Computed values

According to rev-vdW-DF2, Ta2VC3 [No. 12] has a density of states within about 0.4 eV of the Fermi energy of 0.450 states/eV per atom.
At the PET-MAD-S 1.6 (machine-learned potential) level, carbon incorporated on the boron sublattice in TiB (titanium monoboride) [No. 62] (substituted fraction x = 1/16) shows a ΔE_sub of 0.1 eV.